SiTaZr in I4/mmm was studied in DFT (PBE), where its crystal density equals 9.10 g cm⁻³, its decomposition energy ΔE<sub>d</sub> (compound minus competing phases) equals -22 meV/atom, its crystal binding energy relative to isolated atoms equals 7.01 eV atom⁻¹ and its N(E<sub>F</sub>) equals 0.50 per eV per atom.
Within r2SCAN+rVV10, Cs2PbSn in C2/c is found to have a crystal density of 5.12 g cm⁻³, a decomposition energy ΔE<sub>d</sub> (compound minus competing phases) of 19 meV/atom and a crystal binding energy relative to isolated atoms of 2.44 eV atom⁻¹.
HfLuPt<sub>4</sub>Sn<sub>2</sub> in P6<sub>3</sub>/mmc was studied in DFT (r2SCAN), where its crystal density equals 15.06 g cm⁻³, its decomposition energy ΔE<sub>d</sub> (compound minus competing phases) equals 77 meV/atom, its crystal binding energy relative to isolated atoms equals 5.93 eV atom⁻¹ and its N(E<sub>F</sub>) equals 0.27 per eV per atom.
Within DFT (r2SCAN), LaRh3Si2 in P6/mmm is found to have a crystal density of 8.40 g cm⁻³, a crystal binding energy relative to isolated atoms of 6.01 eV atom⁻¹ and a N(E<sub>F</sub>) of 0.23 per eV per atom.
Cl<sub>5</sub>MoN<sub>10</sub>Tc in Pm was studied in DFT (r2SCAN), where its crystal density equals 2.45 g cm⁻³, its decomposition energy ΔE<sub>d</sub> (compound minus competing phases) equals 58 meV/atom, its crystal binding energy relative to isolated atoms equals 4.29 eV atom⁻¹ and its N(E<sub>F</sub>) equals 0.21 per eV per atom.
CoMo<sub>3</sub>N<sub>4</sub> in P-3m1 was studied in DFT (PBE), where its crystal density equals 8.55 g cm⁻³, its decomposition energy ΔE<sub>d</sub> (compound minus competing phases) equals 71 meV/atom, its crystal binding energy relative to isolated atoms equals 5.90 eV atom⁻¹ and its N(E<sub>F</sub>) equals 0.53 per eV per atom.
BrI<sub>4</sub>Rb<sub>5</sub> in Amm2 was studied in r2SCAN+rVV10, where its crystal density equals 3.33 g cm⁻³, its decomposition energy ΔE<sub>d</sub> (compound minus competing phases) equals 47 meV/atom and its crystal binding energy relative to isolated atoms equals 2.86 eV atom⁻¹.
Within DFT (PBE), Sc12NiSi7 in Imm2 (no spin) is found to have a crystal density of 3.43 g cm⁻³, a crystal binding energy relative to isolated atoms of 5.00 eV atom⁻¹ and a N(E<sub>F</sub>) of 0.75 per eV per atom.
K<sub>2</sub>NaNbO<sub>6</sub> in P2<sub>1</sub> was studied in DFT (r2SCAN), where its crystal density equals 3.10 g cm⁻³, its decomposition energy ΔE<sub>d</sub> (compound minus competing phases) equals 110 meV/atom and its crystal binding energy relative to isolated atoms equals 4.47 eV atom⁻¹.
half-Heusler GaPtTa was studied in DFT (r2SCAN), where its crystal density equals 13.58 g cm⁻³, its decomposition energy ΔE<sub>d</sub> (compound minus competing phases) equals -92 meV/atom and its crystal binding energy relative to isolated atoms equals 6.18 eV atom⁻¹.
As<sub>2</sub>Sn<sub>6</sub>Te<sub>3</sub> in R-3m was studied in rev-vdW-DF2, where its crystal density equals 6.42 g cm⁻³, its decomposition energy ΔE<sub>d</sub> (compound minus competing phases) equals 19 meV/atom and its N(E<sub>F</sub>) equals 0.13 per eV per atom.
LiReN2 in P63/mmc was studied in DFT (r2SCAN), where its crystal density equals 10.04 g cm⁻³, its decomposition energy ΔE<sub>d</sub> (compound minus competing phases) equals -237 meV/atom and its crystal binding energy relative to isolated atoms equals 5.34 eV atom⁻¹.
Within DFT (r2SCAN), O<sub>2</sub>TiV in R-3m is found to have a crystal density of 5.49 g cm⁻³, a decomposition energy ΔE<sub>d</sub> (compound minus competing phases) of 222 meV/atom, a crystal binding energy relative to isolated atoms of 6.11 eV atom⁻¹ and a N(E<sub>F</sub>) of 0.28 per eV per atom.
Within DFT (PBE), Al<sub>3</sub>O<sub>6</sub>V in Pc is found to have a crystal density of 4.13 g cm⁻³, a decomposition energy ΔE<sub>d</sub> (compound minus competing phases) of 57 meV/atom, a crystal binding energy relative to isolated atoms of 6.19 eV atom⁻¹ and a N(E<sub>F</sub>) of 0.27 per eV per atom.
Within DFT (r2SCAN), C<sub>2</sub>MoTi in R-3m is found to have a crystal density of 6.85 g cm⁻³, a decomposition energy ΔE<sub>d</sub> (compound minus competing phases) of 109 meV/atom, a crystal binding energy relative to isolated atoms of 6.91 eV atom⁻¹ and a N(E<sub>F</sub>) of 0.31 per eV per atom.
InTh in Pnma was studied in DFT (r2SCAN), where its crystal density equals 9.48 g cm⁻³ and its crystal binding energy relative to isolated atoms equals 4.56 eV atom⁻¹.
Within r2SCAN+U, CoAlO3 in R32 (no spin) is found to have a crystal density of 5.23 g cm⁻³.
Within DFT (r2SCAN), Ca2SiB7 in Pnma is found to have a crystal density of 2.64 g cm⁻³, a decomposition energy ΔE<sub>d</sub> (compound minus competing phases) of 30 meV/atom, a crystal binding energy relative to isolated atoms of 5.68 eV atom⁻¹ and a N(E<sub>F</sub>) of 0.12 per eV per atom.
Within DFT (PBE), SnSr<sub>2</sub> in Pnma is found to have a crystal density of 4.21 g cm⁻³, a decomposition energy ΔE<sub>d</sub> (compound minus competing phases) of -53 meV/atom and a crystal binding energy relative to isolated atoms of 2.76 eV atom⁻¹. In the lab, it shows a density of 4.29 g/cm³ (NiSiTi type, X-ray diffraction).
Within DFT (r2SCAN), La2AgIn in Fm-3m is found to have a crystal density of 6.97 g cm⁻³, a decomposition energy ΔE<sub>d</sub> (compound minus competing phases) of 18 meV/atom, a crystal binding energy relative to isolated atoms of 3.74 eV atom⁻¹ and a N(E<sub>F</sub>) of 0.83 per eV per atom.
Co<sub>3</sub>Te<sub>8</sub> in R-3 was studied in DFT (r2SCAN), where its crystal density equals 7.70 g cm⁻³, its decomposition energy ΔE<sub>d</sub> (compound minus competing phases) equals 39 meV/atom, its crystal binding energy relative to isolated atoms equals 3.04 eV atom⁻¹ and its N(E<sub>F</sub>) equals 0.18 per eV per atom.
Na2VP2 in P-4m2 was studied in DFT (r2SCAN), where its crystal density equals 2.57 g cm⁻³, its decomposition energy ΔE<sub>d</sub> (compound minus competing phases) equals 228 meV/atom, its crystal binding energy relative to isolated atoms equals 3.15 eV atom⁻¹ and its N(E<sub>F</sub>) equals 0.24 per eV per atom.
AsHf<sub>2</sub>Si<sub>2</sub>Te in P4/nmm (no spin) was studied in DFT (r2SCAN), where its crystal density equals 8.91 g cm⁻³, its crystal binding energy relative to isolated atoms equals 5.27 eV atom⁻¹ and its N(E<sub>F</sub>) equals 0.297 per eV per atom.
Al<sub>8</sub>SmSr in P4/mmm was studied in DFT (r2SCAN), where its crystal density equals 3.57 g cm⁻³, its decomposition energy ΔE<sub>d</sub> (compound minus competing phases) equals 53 meV/atom and its N(E<sub>F</sub>) equals 0.46 per eV per atom.